the oxidative addition reaction Pt(CH3)2 + H2S → PtH(CH3)2(SH) in the gas phase was studied in ωB97X-D3(BJ) (remark: a species has a lower, rearranged form; the path may end in a higher isomer of the product), where its S···H separation in the product after cleavage of this bond equals 3.66 Å, its S-H Mayer BO (cleaved bond, product) equals 0.08, its Pt-S distance in the product (new bond) equals 2.31 Å, its MBO(Pt–S) for the new bond in the product equals 0.93, its Pt-H distance in the product (new bond) equals 1.54 Å and its MBO(Pt–H) for the new bond in the product equals 0.82.